DFT results

BaPt$_{6}$Ga$_{12}$ [R$\bar{3}$m]
functional: r²SCAN
reflectance (450 nm): 58 %
reflectance (550 nm): 57 %
reflectance (633 nm): 59 %
reflectance (650 nm): 59 %

ScMg$_{3}$Pd$_{4}$ [P4/mmm]
functional: r²SCAN
reflectance (450 nm): 49 %
reflectance (550 nm): 54 %
reflectance (633 nm): 58 %
reflectance (650 nm): 61 %